{"compound": "KInSi2O6", "space_group": "C2/c", "method": "r²SCAN+D3(BJ)", "average high-frequency dielectric constant": 2.927, "polarization-averaged long-wavelength refractive index": 1.711}
{"compound": "Bi3SbSe2Te4", "space_group": "R3m", "method": "PET-OMat-S+D3(BJ) (machine-learned potential)", "K_0 [GPa]": 36}
{"compound": "V3GaO6", "space_group": "R3", "method": "DFT (PBEsol)", "ΔH_f [eV per atom]": -2.17}
{"compound": "BiS2", "space_group": "C2/c", "method": "SCAN0", "calculated smallest direct gap [eV]": 1.833}